Simulation summary

clean Si(001)-2×1, with its top layer of Ge, reaction S (adatom) + Ge (top layer) → S (top layer) + Ge (adatom) (incorporation of an adatom), 2.36 nm² supercell; r2SCAN+rVV10; Hirshfeld charge of the S atom (as an adatom): -0.16 e; Hirshfeld charge of the S atom (in the top layer): -0.07 e